Q: What does r2SCAN+rVV10 with HSE06 band edges give for MgCN$_2$(01$\bar{1}$2) [R$\bar{3}$m] deposited on SiO$_2$(001) [P4$_1$2$_1$2]?
A: The barrier height for holes going from MgCN$_2$ to SiO$_2$ is 1.87 eV and the barrier height for electrons going from SiO$_2$ to MgCN$_2$ is -0.662 eV.

Q: What does r2SCAN+rVV10 with HSE06 band edges give for RbTmS$_2$(0001) [R$\bar{3}$m] deposited on CaF$_2$(111) [Fm$\bar{3}$m] (remark: 4f levels left out)?
A: The barrier height for holes going from RbTmS$_2$ to CaF$_2$ is 7.83 eV and the barrier height for electrons going from CaF$_2$ to RbTmS$_2$ is 1.52 eV.

Task: estimate the r2SCAN+rVV10 with HSE06 band edges result for SrO$_2$(001) [I4/mmm] deposited on La$_2$SiO$_5$(010) [P2$_1$/c].
Answer: barrier height for holes going from SrO$_2$ to La$_2$SiO$_5$ 0.544 eV and barrier height for electrons going from La$_2$SiO$_5$ to SrO$_2$ -0.993 eV

Q: What does r2SCAN+rVV10 with HSE06 band edges give for Ag$_2$BaGeS$_4$(110) [I$\bar{4}$2m] deposited on MoTe$_2$(0001) [P6$_3$/mmc]?
A: The barrier height for holes going from Ag$_2$BaGeS$_4$ to MoTe$_2$ is 0.626 eV and the barrier height for electrons going from MoTe$_2$ to Ag$_2$BaGeS$_4$ is 1.04 eV.

Task: estimate the r2SCAN+rVV10 with HSE06 band edges result for CaNb$_2$O$_4$(010) [Pbcm] deposited on ZnGa$_2$O$_4$(111) [Fd$\bar{3}$m].
Answer: barrier height for holes going from CaNb$_2$O$_4$ to ZnGa$_2$O$_4$ 3.12 eV and barrier height for electrons going from ZnGa$_2$O$_4$ to CaNb$_2$O$_4$ 0.789 eV

Q: What does r2SCAN+rVV10 with HSE06 band edges give for P-4m2 AlGaAs2(112) [zincblende (110)] on Pm-3m BaSnO3(110), fit 4?
A: The barrier height for holes going from AlGaAs$_2$ to BaSnO$_3$ is 3.02 eV and the barrier height for electrons going from BaSnO$_3$ to AlGaAs$_2$ is 2.19 eV.

Q: What does r2SCAN+rVV10 with HSE06 band edges give for C2/c CaAl4O7(110) on P21/c ZrO2(110)?
A: The barrier height for holes going from CaAl$_4$O$_7$ to ZrO$_2$ is -0.0950 eV and the barrier height for electrons going from ZrO$_2$ to CaAl$_4$O$_7$ is 0.583 eV.

Q: What does r2SCAN+rVV10 with HSE06 band edges give for Li$_2$CeP$_2$(0001) [P$\bar{3}$m1] deposited on GaAs(111)A [F$\bar{4}$3m], fit 2?
A: The barrier height for holes going from Li$_2$CeP$_2$ to GaAs is -0.819 eV and the barrier height for electrons going from GaAs to Li$_2$CeP$_2$ is -0.689 eV.

Task: estimate the r2SCAN+rVV10 with HSE06 band edges result for Cmcm BaZnOS(001) on P-3m1 CaMg2As2(0001).
Answer: barrier height for holes going from BaZnOS to CaMg$_2$As$_2$ -0.343 eV and barrier height for electrons going from CaMg$_2$As$_2$ to BaZnOS 1.19 eV

Q: What does r2SCAN+rVV10 with HSE06 band edges give for Ba$_4$Sb$_2$O(101) [I4/mmm] deposited on ZnPtF$_6$(01$\bar{1}$2) [R$\bar{3}$]?
A: The barrier height for holes going from Ba$_4$Sb$_2$O to ZnPtF$_6$ is 2.95 eV and the barrier height for electrons going from ZnPtF$_6$ to Ba$_4$Sb$_2$O is -0.366 eV.

Task: estimate the r2SCAN+rVV10 with HSE06 band edges result for ZnSe(111)A [F$\bar{4}$3m] deposited on Sb$_2$TeSe$_2$(0001) [R3m].
Answer: barrier height for holes going from ZnSe to Sb$_2$TeSe$_2$ -0.0698 eV and barrier height for electrons going from Sb$_2$TeSe$_2$ to ZnSe 1.77 eV

Q: What does r2SCAN+rVV10 with HSE06 band edges give for AlP(110) [F$\bar{4}$3m] deposited on ZnSnF$_6$(01$\bar{1}$2) [R$\bar{3}$]?
A: The barrier height for holes going from AlP to ZnSnF$_6$ is 4.33 eV and the barrier height for electrons going from ZnSnF$_6$ to AlP is 0.272 eV.

Q: What does r2SCAN+rVV10 with HSE06 band edges give for GeS(001) [Pnma] deposited on BaO(100) [Fm$\bar{3}$m]?
A: The barrier height for holes going from GeS to BaO is 0.921 eV and the barrier height for electrons going from BaO to GeS is -0.617 eV.

Task: estimate the r2SCAN+rVV10 with HSE06 band edges result for ZrO$_2$(001) [P4$_2$/nmc] deposited on NaHF$_2$(01$\bar{1}$2) [R$\bar{3}$m], fit 2.
Answer: barrier height for holes going from ZrO$_2$ to NaHF$_2$ 2.99 eV and barrier height for electrons going from NaHF$_2$ to ZrO$_2$ -0.727 eV

Task: estimate the r2SCAN+rVV10 with HSE06 band edges result for ZrGeTe$_4$(010) [Cmc2$_1$] deposited on SrIn$_2$P$_2$(0001) [P6$_3$/mmc].
Answer: barrier height for holes going from ZrGeTe$_4$ to SrIn$_2$P$_2$ 0.151 eV and barrier height for electrons going from SrIn$_2$P$_2$ to ZrGeTe$_4$ -0.213 eV

Task: estimate the r2SCAN+rVV10 with HSE06 band edges result for PbTiO$_3$(100) [Pm$\bar{3}$m] deposited on MgAl$_2$O$_4$(100) [Fd$\bar{3}$m].
Answer: barrier height for holes going from PbTiO$_3$ to MgAl$_2$O$_4$ 1.61 eV and barrier height for electrons going from MgAl$_2$O$_4$ to PbTiO$_3$ -2.95 eV

Q: What does r2SCAN+rVV10 with HSE06 band edges give for MgGeO$_3$(110) [C2/c] deposited on RuAl$_2$(111) [Fddd]?
A: The barrier height for holes going from MgGeO$_3$ to RuAl$_2$ is -4.72 eV and the barrier height for electrons going from RuAl$_2$ to MgGeO$_3$ is -0.728 eV.

Q: What does r2SCAN+rVV10 with HSE06 band edges give for F-43m LuNiSb(110) on P42/mnm ZnF2(110)?
A: The barrier height for holes going from LuNiSb to ZnF$_2$ is 5.18 eV and the barrier height for electrons going from ZnF$_2$ to LuNiSb is -0.629 eV.

Q: What does r2SCAN+rVV10 with HSE06 band edges give for CaMg$_2$Sb$_2$(0001) [P$\bar{3}$m1] deposited on InSb(111)A [F$\bar{4}$3m]?
A: The barrier height for holes going from CaMg$_2$Sb$_2$ to InSb is 0.0899 eV.

Task: estimate the r2SCAN+rVV10 with HSE06 band edges result for P2/c Lu2WO6(100) on Fd-3m Si(110), fit 3.
Answer: barrier height for holes going from Lu$_2$WO$_6$ to Si -3.80 eV and barrier height for electrons going from Si to Lu$_2$WO$_6$ -0.171 eV

Task: estimate the r2SCAN+rVV10 with HSE06 band edges result for R-3m RbHoS2(10-14) on P-3m1 SnS2(0001) (remark: 4f levels left out).
Answer: barrier height for holes going from RbHoS$_2$ to SnS$_2$ 1.74 eV and barrier height for electrons going from SnS$_2$ to RbHoS$_2$ 2.61 eV

Task: estimate the r2SCAN+rVV10 with HSE06 band edges result for MgF$_2$(100) [P4$_2$/mnm] deposited on La$_2$Zr$_2$O$_7$(110) [Fd$\bar{3}$m].
Answer: barrier height for holes going from MgF$_2$ to La$_2$Zr$_2$O$_7$ -3.78 eV and barrier height for electrons going from La$_2$Zr$_2$O$_7$ to MgF$_2$ 0.303 eV

Q: What does r2SCAN+rVV10 with HSE06 band edges give for NaErS$_2$(10$\bar{1}$4) [R$\bar{3}$m] deposited on Ga$_2$AsP(100) [P$\bar{4}$m2] [zincblende (110)], fit 2 (remark: 4f levels left out)?
A: The barrier height for holes going from NaErS$_2$ to Ga$_2$AsP is -1.97 eV and the barrier height for electrons going from Ga$_2$AsP to NaErS$_2$ is -0.588 eV.

Q: What does r2SCAN+rVV10 with HSE06 band edges give for NaHoS$_2$(10$\bar{1}$4) [R$\bar{3}$m] deposited on CaCN$_2$(01$\bar{1}$2) [R$\bar{3}$m] (remark: 4f levels left out)?
A: The barrier height for holes going from NaHoS$_2$ to CaCN$_2$ is 0.549 eV and the barrier height for electrons going from CaCN$_2$ to NaHoS$_2$ is -1.19 eV.